Calculated properties

With hybrid DFT (HSE06), we obtain for a (100) thin film of Pd8MnV2 (about 13 Å thick, orientation given in the ordered crystal's axes, with gold in place of the outermost palladium) a density of states N(E) averaged over approximately EF ± 0.2 eV of 0.316 states/eV per atom, a spin polarisation in the vicinity of the Fermi level of 12.90 % and a largest local spin magnetic moment μ_spin of 4.480 Bohr magnetons.
With DFT-PBEsol, we obtain for Co2Rh7 (P-31m, #162) (remark: not the ground state) a density of states N(E) averaged over approximately EF ± 0.2 eV of 1.470 states/eV per atom, a spin polarisation in the vicinity of the Fermi level of 7.34 %, a G_VRH of 152.7 GPa, a polycrystalline Young's modulus (Hill) of 384.9 GPa, an elastic tensor component C11 of 506.1 GPa and an elastic tensor component C12 of 178.2 GPa.
With DFT (r2SCAN), we obtain for a (110) thin film of IrMnTi4 (thickness ≈ 8 Å) (remark: doubtful) a density of states N(E) averaged over approximately EF ± 0.2 eV of 0.838 states/eV per atom, a spin polarisation in the vicinity of the Fermi level of -14.60 % and a largest local spin magnetic moment μ_spin of 2.695 Bohr magnetons.
With hybrid DFT (HSE06), we obtain for Ni2W (Immm, #71) a density of states N(E) averaged over approximately EF ± 0.2 eV of 0.401 states/eV per atom and a ⟨vF⟩ of 6.150 10⁵ m/s.
With DFT (r2SCAN), we obtain for a (0001) thin film of AlFe2 (film thickness ~10 Å, {111}-oriented with respect to the parent cubic axes, Cr in place of the outermost Fe) a density of states N(E) averaged over approximately EF ± 0.2 eV of 0.591 states/eV per atom, a spin polarisation in the vicinity of the Fermi level of -16.19 % and a largest local spin magnetic moment μ_spin of 3.824 Bohr magnetons.
Calculations on a (110) slab of AgCaSr (C2/m, #12) (film thickness 8.1 Å) with DFT-PBEsol yield a density of states N(E) averaged over approximately EF ± 0.2 eV of 0.766 states/eV per atom.
With DFT (r2SCAN), we obtain for Al4PtRu (R-3m, #166) a density of states N(E) averaged over approximately EF ± 0.2 eV of 0.448 states/eV per atom.
Calculations on a nanosheet of titanium monotelluride (P4/nmm, #129) (2 layers thick) with r2SCAN+D3(BJ) yield a density of states N(E) averaged over approximately EF ± 0.2 eV of 0.750 states/eV per atom.
With DFT (LDA), we obtain for a (100) slab of Ag3Au2Mg2 (C2/m, #12) (film thickness 8.8 Å) a density of states N(E) averaged over approximately EF ± 0.2 eV of 0.288 states/eV per atom.
With DFT (r2SCAN), we obtain for the (110) surface of YRhSb (F-43m) (4.6 Å film) a density of states N(E) averaged over approximately EF ± 0.2 eV of 0.700 states/eV per atom.
With WC, we obtain for a (010) slab of CoFe2Mn2 (Fmmm, #69) (film thickness 3.9 Å) a density of states N(E) averaged over approximately EF ± 0.2 eV of 1.101 states/eV per atom, a spin polarisation in the vicinity of the Fermi level of -20.34 % and a largest local spin magnetic moment μ_spin of 2.548 Bohr magnetons.
With TM, we obtain for AuYSi (P-62m, #189) a density of states N(E) averaged over approximately EF ± 0.2 eV of 0.187 states/eV per atom.
Calculations on a nanosheet of ordered Hf0.5Zr0.5VSe4 (C2/m, #12) (2 layers thick) with r2SCAN+D3(BJ) yield a density of states N(E) averaged over approximately EF ± 0.2 eV of 0.285 states/eV per atom, a spin polarisation in the vicinity of the Fermi level of 63.21 % and a largest local spin magnetic moment μ_spin of 1.439 Bohr magnetons.
Calculations on Co2Hf3Si4 (C2/m) with DFT (r2SCAN) yield a density of states N(E) averaged over approximately EF ± 0.2 eV of 0.524 states/eV per atom.
Calculations on a (110) slab of Mo3V5 (P4/mmm, #123) (film thickness 6.4 Å) with HISS (remark: doubtful) yield a density of states N(E) averaged over approximately EF ± 0.2 eV of 0.762 states/eV per atom.
With DFT (r2SCAN), we obtain for a (11-20) slab of Co5Ir2 (R-3m, #166) (film thickness 3.9 Å) a density of states N(E) averaged over approximately EF ± 0.2 eV of 1.077 states/eV per atom, a spin polarisation in the vicinity of the Fermi level of -64.30 % and a largest local spin magnetic moment μ_spin of 2.096 Bohr magnetons.